First-principles data

N_O with added H near the a-HfO₂/a-In₂O₃ interface, at a depth of 2.3 Å in amorphous In₂O₃ from interface 1 by TASK (remark: one site in one model; a metastable level in HSE06; the glass itself may hold the carrier; the passivant doesn't stay bonded at the defect; its depth differs with its charge; the same calculation in HSE06 missed its lab check) -> (+1/0) charge transition level above the VBM of amorphous In₂O₃ 0.90 eV